Task: estimate the r²SCAN result for the Si_As defect in LiFeAs2O7 (C2, no. 5) (1 in every 6 substituted).
Answer: substitution energy E_sub -3.34 eV